Relaxed structures from a DFT study of the etch step (*O)3Si(NH2) + HF(g) + NH3(g) → (*O)3SiF + NH3(g) + NH3(g) (HF replacing NH2, with NH3 as the proton's relay) on α-cristobalite SiO2(101) with 4.9 NH2 per nm²

They can include metastable forms, forms that only their symmetry keeps from distorting, and reference structures, such as a clean host or a free molecule. Many lattices were held, and may come from another functional. Learned potentials proposed many of the starting structures, and made any amorphous part.

A slab (1 F, 28 H, 9 N, 56 O and 32 Si atoms), relaxed in r2SCAN+rVV10 with the first 40 atoms held:
126
Lattice="12.8567 0 0 -2.0524 12.6918 0 0 0 25" pbc="T T F"
H 7.08 2.814 6
H 3.353 5.987 6
H -0.375 9.16 6
H 8.755 12.333 6
H 1.73 0.184 6.474
H 10.859 3.357 6.474
H 7.132 6.53 6.474
H 3.405 9.703 6.474
O 5.86 1.102 7.332
O 2.133 4.275 7.332
O 11.262 7.448 7.332
O 7.535 10.621 7.332
Si 6.589 2.542 7.355
Si 2.862 5.715 7.355
Si -0.866 8.888 7.355
Si 8.264 12.061 7.355
Si 2.254 0.295 7.843
O 9.267 0.518 7.774
Si 11.383 3.467 7.843
O 5.539 3.691 7.774
Si 7.656 6.64 7.843
O 1.812 6.864 7.774
Si 3.929 9.813 7.843
O 10.941 10.037 7.774
O 0 2.816 7.898
O 9.129 5.989 7.898
O 5.402 9.162 7.898
O 1.675 12.335 7.898
Si 5.232 0.017 8.345
O 2.383 1.84 8.29
Si 1.505 3.19 8.345
O 11.512 5.013 8.29
Si 10.634 6.363 8.345
O 7.785 8.186 8.29
Si 6.907 9.536 8.345
O 4.058 11.358 8.29
O 7.806 2.577 8.414
O 4.078 5.75 8.414
O 0.351 8.923 8.414
O 9.481 12.096 8.414
Si 5.378 4.891 8.844
Si 9.106 1.722 8.851
O 10.411 2.674 8.866
O 6.679 5.85 8.867
Si 1.65 8.065 8.853
O 2.954 9.021 8.868
Si 10.78 11.238 8.851
O -0.772 12.193 8.868
O 5.241 0.659 9.83
O 1.535 3.84 9.816
O 10.673 7.016 9.818
O 6.924 10.142 9.84
O 5.192 4.271 10.324
O 8.909 1.167 10.356
O 1.45 7.496 10.353
O 10.582 10.668 10.35
Si 4.66 0.427 11.313
O 0.175 2.181 11.328
Si 0.926 3.612 11.286
O 9.279 5.355 11.286
Si 10.053 6.777 11.283
Si 6.334 9.958 11.328
O 5.493 8.581 11.423
O 1.867 11.683 11.358
O -0.113 4.799 11.621
O 9.032 7.979 11.631
O 3.607 1.595 11.698
O 5.361 11.205 11.652
Si 5.759 4.488 11.822
Si 9.483 1.37 11.857
Si 2.01 7.651 11.864
Si -1.706 10.844 11.855
O 10.946 0.703 11.989
O 7.217 3.813 12.012
O 3.482 7.007 11.993
O -0.23 10.204 11.983
O 5.901 6.057 12.156
O 9.606 2.925 12.282
O 2.125 9.202 12.317
O -1.599 12.399 12.29
O 5.869 0.494 12.388
Si 12.472 1.091 12.388
O 2.138 3.669 12.354
Si 8.734 4.295 12.387
O 11.239 6.786 12.382
Si 5.011 7.383 12.401
O 7.544 9.974 12.401
Si 1.291 10.588 12.404
Si 3.429 2.792 12.785
O 4.739 3.74 12.834
Si -0.31 5.915 12.789
Si 8.852 9.099 12.799
Si 5.13 12.326 12.805
O 8.473 0.616 12.876
O 1 6.87 12.864
O 10.16 10.058 12.867
H 6.715 2.378 13.918
N 8.893 5 13.929
H 8.948 6.018 13.949
N -0.148 1.737 13.95
N 5.273 7.801 14.035
N 1.509 11.228 13.973
H -0.329 2.732 14.083
H 1.359 12.222 14.115
N 3.221 2.116 14.35
N -0.559 5.156 14.295
N 8.639 8.354 14.31
H 4.726 8.551 14.435
N 4.836 11.723 14.365
H 2.266 1.78 14.479
H 3.898 11.371 14.529
H 8.203 4.739 14.63
H 11.324 5.028 14.558
H 7.683 8.146 14.581
H 12.343 1.217 14.737
H 5.33 7.016 14.677
H 1.138 10.711 14.759
H 5.537 11.161 14.824
H 5.528 1.906 14.905
N 6.427 2.386 14.895
H 3.418 2.765 15.105
H -0.006 5.454 15.085
H 9.201 8.635 15.098
H 6.317 3.787 15.288
H 7.081 1.791 15.394
F 6.286 4.797 15.489

A slab (1 F, 28 H, 9 N, 56 O and 32 Si atoms), relaxed in r2SCAN+rVV10 with the first 40 atoms held:
126
Lattice="12.8567 0 0 -2.0524 12.6918 0 0 0 25" pbc="T T F"
H 7.08 2.814 6
H 3.353 5.987 6
H -0.375 9.16 6
H 8.755 12.333 6
H 1.73 0.184 6.474
H 10.859 3.357 6.474
H 7.132 6.53 6.474
H 3.405 9.703 6.474
O 5.86 1.102 7.332
O 2.133 4.275 7.332
O 11.262 7.448 7.332
O 7.535 10.621 7.332
Si 6.589 2.542 7.355
Si 2.862 5.715 7.355
Si -0.866 8.888 7.355
Si 8.264 12.061 7.355
Si 2.254 0.295 7.843
O 9.267 0.518 7.774
Si 11.383 3.467 7.843
O 5.539 3.691 7.774
Si 7.656 6.64 7.843
O 1.812 6.864 7.774
Si 3.929 9.813 7.843
O 10.941 10.037 7.774
O 0 2.816 7.898
O 9.129 5.989 7.898
O 5.402 9.162 7.898
O 1.675 12.335 7.898
Si 5.232 0.017 8.345
O 2.383 1.84 8.29
Si 1.505 3.19 8.345
O 11.512 5.013 8.29
Si 10.634 6.363 8.345
O 7.785 8.186 8.29
Si 6.907 9.536 8.345
O 4.058 11.358 8.29
O 7.806 2.577 8.414
O 4.078 5.75 8.414
O 0.351 8.923 8.414
O 9.481 12.096 8.414
Si 9.106 1.721 8.851
O 10.41 2.673 8.866
Si 5.377 4.892 8.85
O 6.68 5.848 8.867
Si 1.648 8.065 8.851
O 2.954 9.019 8.869
Si 10.78 11.238 8.851
O -0.772 12.193 8.868
O 5.243 0.65 9.835
O 1.535 3.846 9.812
O 10.671 7.009 9.82
O 6.942 10.158 9.832
O 8.914 1.147 10.348
O 5.177 4.306 10.343
O 1.434 7.493 10.349
O 10.587 10.666 10.35
Si 4.673 0.406 11.322
O 0.216 2.167 11.333
Si 0.948 3.608 11.288
O 9.311 5.347 11.323
Si 10.074 6.77 11.296
O 5.538 8.527 11.345
Si 6.344 9.929 11.308
O 1.874 11.663 11.357
O -0.104 4.78 11.638
O 9.051 7.971 11.644
O 3.62 1.567 11.726
O 5.335 11.142 11.652
Si 9.501 1.338 11.846
Si 5.777 4.477 11.838
O 7.243 3.826 11.943
O 3.492 6.986 11.939
Si 2.016 7.632 11.851
Si -1.698 10.833 11.855
O 10.974 0.685 11.962
O -0.224 10.182 11.981
O 9.616 2.887 12.278
O 2.179 3.681 12.331
O 5.891 6.038 12.254
O 2.14 9.182 12.313
O -1.574 12.386 12.293
O 5.881 0.455 12.397
Si 12.493 1.078 12.382
Si 8.751 4.259 12.393
O 11.282 6.807 12.371
Si 5.008 7.385 12.365
O 7.537 9.949 12.399
Si 1.298 10.564 12.397
Si 3.45 2.784 12.79
Si -0.293 5.907 12.795
Si 8.856 9.092 12.805
Si 5.149 12.29 12.786
O 8.51 0.544 12.853
O 4.774 3.709 12.856
O 1.031 6.845 12.871
O 10.161 10.055 12.867
N -0.14 1.723 13.947
N 8.923 4.907 13.952
H 8.791 5.913 14.038
N 5.195 7.97 13.964
N 1.522 11.194 13.974
H -0.331 2.715 14.079
H 1.332 12.181 14.119
H 4.7 8.826 14.184
N -0.56 5.154 14.301
N 8.615 8.378 14.325
H 2.218 1.786 14.436
N 3.176 2.136 14.36
N 4.869 11.679 14.357
H 11.314 4.999 14.52
H 3.942 11.283 14.497
H 7.659 8.237 14.627
H 12.337 1.202 14.727
H 8.404 4.442 14.7
H 5.055 7.297 14.707
H 1.144 10.663 14.748
H 5.588 11.115 14.79
H 3.287 2.835 15.089
H -0.061 5.494 15.109
H 9.246 8.543 15.092
H 5.089 1.585 15.231
H 6.499 0.777 15.409
N 5.946 1.551 15.788
H 6.631 2.827 15.824
F 7.102 3.742 15.905
H 5.675 1.29 16.731

A slab (1 F, 28 H, 9 N, 56 O and 32 Si atoms), relaxed in r2SCAN+rVV10 with the first 40 atoms held:
126
Lattice="12.8567 0 0 -2.0524 12.6918 0 0 0 25" pbc="T T F"
H 7.08 2.814 6
H 3.353 5.987 6
H -0.375 9.16 6
H 8.755 12.333 6
H 1.73 0.184 6.474
H 10.859 3.357 6.474
H 7.132 6.53 6.474
H 3.405 9.703 6.474
O 5.86 1.102 7.332
O 2.133 4.275 7.332
O 11.262 7.448 7.332
O 7.535 10.621 7.332
Si 6.589 2.542 7.355
Si 2.862 5.715 7.355
Si -0.866 8.888 7.355
Si 8.264 12.061 7.355
Si 2.254 0.295 7.843
O 9.267 0.518 7.774
Si 11.383 3.467 7.843
O 5.539 3.691 7.774
Si 7.656 6.64 7.843
O 1.812 6.864 7.774
Si 3.929 9.813 7.843
O 10.941 10.037 7.774
O 0 2.816 7.898
O 9.129 5.989 7.898
O 5.402 9.162 7.898
O 1.675 12.335 7.898
Si 5.232 0.017 8.345
O 2.383 1.84 8.29
Si 1.505 3.19 8.345
O 11.512 5.013 8.29
Si 10.634 6.363 8.345
O 7.785 8.186 8.29
Si 6.907 9.536 8.345
O 4.058 11.358 8.29
O 7.806 2.577 8.414
O 4.078 5.75 8.414
O 0.351 8.923 8.414
O 9.481 12.096 8.414
Si 9.108 1.722 8.843
Si 10.775 11.238 8.847
O 10.41 2.678 8.866
Si 5.378 4.893 8.852
O 6.682 5.847 8.868
Si 1.647 8.065 8.85
O 2.954 9.018 8.87
O -0.772 12.188 8.869
O 1.539 3.844 9.812
O 10.682 7.002 9.823
O 6.949 10.163 9.831
O 5.256 0.615 9.858
O 8.925 1.135 10.329
O 1.428 7.486 10.345
O 10.528 10.665 10.336
O 5.186 4.322 10.354
O 0.262 2.112 11.316
Si 0.973 3.564 11.289
O 9.324 5.328 11.32
Si 10.101 6.744 11.3
O 5.604 8.467 11.31
Si 6.375 9.89 11.308
Si 4.718 0.348 11.362
O 1.895 11.618 11.37
O -0.098 4.709 11.669
O 9.07 7.928 11.664
O 5.344 11.06 11.712
Si 9.52 1.314 11.822
O 3.67 1.513 11.783
Si 2.024 7.608 11.842
O -0.23 10.12 11.818
Si -1.698 10.792 11.817
O 10.995 0.66 11.933
O 7.257 3.826 11.948
Si 5.785 4.471 11.852
O 3.509 6.979 11.894
O 9.65 2.867 12.253
O 2.213 3.635 12.318
O 5.888 6.02 12.32
O 2.121 9.147 12.339
O -1.558 12.334 12.293
Si 12.516 1.033 12.364
Si 8.778 4.224 12.372
O 11.312 6.765 12.369
Si 5.013 7.381 12.355
O 7.574 9.918 12.393
Si 1.251 10.514 12.362
O 5.916 0.372 12.451
O 8.516 0.549 12.815
Si 3.479 2.751 12.813
Si -0.267 5.862 12.802
Si 8.884 9.06 12.812
Si 5.202 12.223 12.837
O 4.801 3.681 12.87
O 1.066 6.785 12.86
O 10.201 10.006 12.864
N -0.131 1.687 13.931
N 8.985 4.849 13.946
N 5.136 8.041 13.932
N 1.261 11.137 13.948
H -0.329 2.68 14.049
H 8.763 5.829 14.102
H 4.617 8.9 14.093
H 0.889 12.072 14.068
N -0.527 5.14 14.324
N 8.635 8.349 14.339
N 3.161 2.173 14.403
N 5.103 11.483 14.373
H 2.173 1.932 14.504
H 5.786 10.736 14.461
H 11.348 4.996 14.55
H 7.669 8.277 14.638
H 12.312 1.176 14.701
H 8.654 4.286 14.719
H 4.953 7.402 14.695
H 0.916 10.538 14.686
H 3.383 2.859 15.117
H -0.024 5.501 15.121
H 9.242 8.594 15.106
H 5.274 12.138 15.139
H 4.326 0.859 15.464
H 2.969 12.075 15.465
N 4.915 0.231 16.021
H 6.246 0.767 16.24
F 7.233 1.048 16.306
H 2.361 12.684 16.869

A slab (1 F, 22 H, 7 N, 56 O and 32 Si atoms), relaxed in r2SCAN+rVV10 with the first 40 atoms held:
118
Lattice="12.8567 0 0 -2.0524 12.6918 0 0 0 25" pbc="T T F"
H 7.08 2.814 6
H 3.353 5.987 6
H -0.375 9.16 6
H 8.755 12.333 6
H 1.73 0.184 6.474
H 10.859 3.357 6.474
H 7.132 6.53 6.474
H 3.405 9.703 6.474
O 5.86 1.102 7.332
O 2.133 4.275 7.332
O 11.262 7.448 7.332
O 7.535 10.621 7.332
Si 6.589 2.542 7.355
Si 2.862 5.715 7.355
Si -0.866 8.888 7.355
Si 8.264 12.061 7.355
Si 2.254 0.295 7.843
O 9.267 0.518 7.774
Si 11.383 3.467 7.843
O 5.539 3.691 7.774
Si 7.656 6.64 7.843
O 1.812 6.864 7.774
Si 3.929 9.813 7.843
O 10.941 10.037 7.774
O 0 2.816 7.898
O 9.129 5.989 7.898
O 5.402 9.162 7.898
O 1.675 12.335 7.898
Si 5.232 0.017 8.345
O 2.383 1.84 8.29
Si 1.505 3.19 8.345
O 11.512 5.013 8.29
Si 10.634 6.363 8.345
O 7.785 8.186 8.29
Si 6.907 9.536 8.345
O 4.058 11.358 8.29
O 7.806 2.577 8.414
O 4.078 5.75 8.414
O 0.351 8.923 8.414
O 9.481 12.096 8.414
Si 9.106 1.722 8.846
O 10.41 2.675 8.867
Si 5.376 4.892 8.852
O 6.681 5.847 8.868
Si 1.648 8.066 8.852
O 2.956 9.018 8.868
Si 10.778 11.237 8.852
O -0.773 12.191 8.868
O 5.276 0.642 9.833
O 1.544 3.827 9.823
O 10.675 7.001 9.823
O 6.927 10.17 9.831
O 8.907 1.149 10.344
O 5.176 4.318 10.35
O 10.558 10.667 10.347
O 1.437 7.498 10.35
Si 4.662 0.405 11.303
O 0.181 2.158 11.322
Si 0.946 3.584 11.298
O 9.286 5.347 11.314
Si 10.074 6.761 11.295
O 5.571 8.496 11.335
Si 6.354 9.909 11.311
O 1.847 11.674 11.325
O 3.64 1.604 11.646
O -0.087 4.774 11.643
O 9.05 7.959 11.643
O 5.318 11.091 11.702
Si 9.491 1.336 11.841
Si -1.705 10.825 11.846
Si 5.749 4.474 11.856
Si 2.009 7.659 11.856
O -0.234 10.172 11.922
O 10.953 0.674 11.971
O 7.225 3.833 11.972
O 3.485 7.011 11.953
O 9.606 2.886 12.281
O 5.857 6.026 12.305
O 2.122 9.207 12.313
O -1.593 12.377 12.29
O 5.865 0.439 12.394
Si 12.478 1.068 12.382
O 2.149 3.614 12.377
Si 8.743 4.255 12.378
O 11.27 6.775 12.38
Si 5.001 7.398 12.381
O 7.555 9.948 12.387
Si 1.27 10.589 12.386
O 8.476 0.564 12.842
Si 3.445 2.735 12.8
Si -0.283 5.904 12.797
Si 8.863 9.081 12.803
Si 5.137 12.295 12.755
O 4.76 3.684 12.867
O 1.026 6.86 12.867
O 10.17 10.037 12.869
N -0.165 1.725 13.943
N 8.956 4.909 13.939
N 1.419 11.256 13.929
N 5.196 8.034 13.956
H -0.358 2.717 14.072
H 8.763 5.9 14.073
H 4.851 8.973 14.123
H 1.32 12.253 14.086
F 4.96 11.667 14.199
N 3.191 2.002 14.314
N -0.536 5.164 14.311
N 8.607 8.34 14.316
H 2.217 1.883 14.575
H 11.344 5.061 14.572
H 7.633 8.268 14.592
H 12.337 1.2 14.73
H 8.614 4.379 14.729
H 4.923 7.439 14.728
H 1.226 10.723 14.762
H 3.758 2.279 15.1
H 0.027 5.453 15.096
H 9.189 8.614 15.094
